DFT results

reaction MoCp(CO)2(NO)(g) + 11 N2O(g) → Mo(s) + 7 CO2(g) + 5/2 H2(g) + 23/2 N2(g)
functional: r2SCAN+rVV10//rev-vdW-DF2
remark: this method missed its lab check, putting depositions too far uphill
electronic reaction energy: -28.04 eV
reaction free energy with each gas at 1 bar (200 °C): -34.85 eV
reaction free energy with each gas at 1 bar (300 °C): -36.07 eV
reaction free energy with each gas at 1 bar (400 °C): -37.33 eV

In-Ga-Zn oxide (amorphous, 2:1:2 metal atomic ratio), Zn atom (with a share of the trapped electrons; neighbours O at 1.94, 2.01 and 2.03 Å; nearest metal In at 2.53 Å; 4.33 Å from the defect) at interstitial H (charge -1; as a hydroxyl; nearest metals Zn at 2.6 Å, In at 2.7 Å, In at 2.7 Å, Zn at 2.9 Å and In at 2.9 Å)
functional: r2SCAN ΔSCF
remark: not checked against measurements; a learned potential made the glass; it may ionize in a larger cell; metals trap two of the electrons, and in HSE06 such forms are almost never as stable as charge +1; without the cell's charged background, about 0.2 eV higher per unit of positive charge
core-level Zn 2p binding-energy shift (relative to its element's mean in the defect-free film): -0.57 eV

polar o-ZrO₂ with 12.5% of the cations replaced by Al, placed by filling adjacent cation planes normal to its b axis in turn, and 3.12% of the O sites vacant for compensation, Zr₂₈Al₄O₆₂ supercell, zero stress
functional: r2SCAN meta-GGA
remark: not checked against measurements; the polar phase is strongly distorted
mean optical permittivity: 4.78

Ni₂Si(100) slab [#62], outer planes as cut: Ni/Si/Si/Ni at depths of 0.0/0.2/0.6/0.8 Å, axes: 5.0 × 3.7 × 7.0 Å
functional: rev-vdW-DF2
remark: not checked against measurements
surface energy (at mid-range chemical potentials): 2.0 J/m2
surface energy (Si-poor limit): 2.2 J/m2
surface energy (Si-rich limit): 1.9 J/m2

In-Ga-Zn oxide (amorphous, 5:1:6 metal atomic ratio), In atom (bonded to 6 O at 2.12 to 2.29 Å), quenched sample no. 4, free of defects
functional: r2SCAN meta-GGA
remark: such values missed their lab check, which had only other elements; a learned potential made the glass; the sign means little, as η is near 1
quadrupole coupling C_Q of ¹¹⁵In: 101 MHz
field-gradient asymmetry η: 0.93

(2×1)-reconstructed Si(100) surface with each dimer atom capped by one H, Zn atom (in CH3Zn; bonded to C, and to Si of the surface) of reacted ZnMe2 (split into CH3Zn (on Si) and CH3 (on Si)), surface coverage 0.85 nm⁻²
functional: r2SCAN on r2SCAN+rVV10 geometries
remark: other products may be lower
Bader charge of Zn (ground state): 0.52 e
Bader charge of Zn (with the core hole, counting its charge): 0.85 e
adsorbate's gain of Bader electrons with the core hole (which overstates the charge transfer): 0.54

the gas-phase dissociation Me2SO → CH3S(O)CH2 + H, parent molecule: dimethyl sulfoxide
functional: B2GP-PLYP-D3(BJ)//ωB97X-D3(BJ)
remark: not checked against measurements
bond dissociation energy at 0 K: 4.24 eV

OH-terminated amorphous SiO₂ (4.1 OH nm⁻²), trichloro(cyclopentadienyl)hafnium adsorbed on a full inhibitor layer of (dimethylamino)trimethylsilane (bound by SiMe3(NMe2) + H* → SiC3H9* + C2H7N; 2.8 per nm²), simulation cell cross-section 1.45 nm²
functional: transition-state theory on HSE06-D3(BJ)//r2SCAN+rVV10
remark: not checked against measurements; one patch of a glass that a learned potential made; the slab has a lower form; with estimated vibrations
log10 of the rate constant of molecular desorption in s⁻¹ (150 °C): 11.3
log10 of the rate constant of molecular desorption in s⁻¹ (250 °C): 12.5

wz-AlN:B (25 at.% of cations) with B in unbroken [0001] columns, Al₃₆B₁₂N₄₈ supercell, cell relaxed to zero stress, no domain walls
functional: r2SCAN+rVV10
remark: this method missed its lab check
piezoelectric constant d33: 4.2 pm/V
piezoelectric constant d31: -1.6 pm/V
piezoelectric constant d15: -0.9 pm/V
piezoelectric constant d33,f of a clamped film (along c): 3.13 pm/V

ZrO₂ (polar orthorhombic, Pca2_1) co-doped with Y on 6.25% and Sc on 6.25% of cation sites, with charge-compensating vacancies on 3.12% of the O sublattice, no applied stress, random alloy modelled by one Zr₂₈Y₂Sc₂O₆₂ SQS, single-domain, axis convention: 1 the longest axis, 3 parallel to P on the fluorite-referenced branch
functional: DFT-LDA
remark: not checked against measurements; a more distorted form of the stress-free polar phase is lower
piezoelectric constant e33: -0.95 C/m²
piezoelectric constant e31: 1.82 C/m²
piezoelectric constant e32: -1.53 C/m²
piezoelectric constant e15: 0.19 C/m²
piezoelectric constant e24: 0.98 C/m²

NbAl₃ [#139], anti-site disordering, D0₂₂ structure, long-range order parameter S = 0.89, with 1 for perfect order and 0 for a random alloy
functional: r2SCAN on PBEsol geometries
density of states at the Fermi level: 0.24 states/(eV atom)
energy above the perfect crystal: 0.099 eV/atom

Cl⁻ + TiF₃⁺ ion-pair channel of gas-phase TiF₃Cl under electron impact
functional: r2SCAN-D4//ωB97X-D3(BJ)
remark: not checked against measurements
thermochemical threshold energy at 0 K: 9.86 eV

aqueous equilibrium [Cu(SO4)(H2O)3]⁻ ⇌ [Cu(SO4)(OH)]²⁻ + 2 H2O + H⁺, ligand, in any protonation state: sulfate
functional: DLPNO-CCSD(T)/CBS//B3LYP-D4 plus ωB97M-V/SMD solvation with no outer waters and a literature proton hydration energy
remark: the same calculation in ωB97M-V/SMD missed its lab check; the method's mean absolute error on like measurements is 4.4 log units
pKa at 25 °C: 4.4

gaseous ReBr
functional: ωB97M(2)//PBE0-D3(BJ)
remark: a ground state's spin is unsure
energy of the septet relative to the quintet: -15.2 kJ/mol

baddeleyite (ZrO₂), O-site N neighboring Zr-site Si, charge +3, on the O site with 3 Zr at 2.05 to 2.16 Å, atom: Zr with 6 O at 2.03 to 2.23 Å and 1 N at 2.57 Å, 2.2 Å from the defect
functional: HSE06 ΔSCF on r2SCAN geometries
remark: such values missed their lab check, which had only other elements
core-level Zr 3d binding-energy shift (relative to the perfect crystal): 0.64 eV

Pca2₁ HfO₂ with Gd on 12.5% and Ta on 12.5% of the cation sites, stress-free, one Hf₂₄Gd₄Ta₄O₆₄ SQS, homogeneous ferroelectric reversal, oxygen shifting across the cation planes via the Pbcm phase
functional: DFT (PBEsol)
remark: not checked against measurements
switching barrier: 142.1 meV per formula unit
energy of the reversed state relative to the start, with the dopants left in place: 0.5 meV per formula unit
spontaneous polarization (half the charge switched along c): 67.4 μC/cm²